Computed values

When ordered Sc$_2$Sn$_{0.75}$Ge$_{0.25}$Se (space group No. 166) is calculated with LDA (remark: doubtful: it includes the strain energy of another functional's geometry), the energy of mixing ΔE$_{mix}$ (reference states: Sc$_2$GeSe and Sc$_2$SnSe, both in space group R-3m) is 16.90 meV per atom. We ran PET-OMAD-S (machine-learned potential) on ordered Sc$_2$Sn$_{0.5}$Ge$_{0.5}$Se (space group No. 10) and found that its energy of mixing ΔE$_{mix}$ (reference states: Sc$_2$GeSe and Sc$_2$SnSe, both in space group R-3m) is 25.94 meV per atom.